DFT results

- CdIn4P4Se (11-23) (R3m): r2SCAN+rVV10 (remark: may be polar) surface energy 0.92 J/m²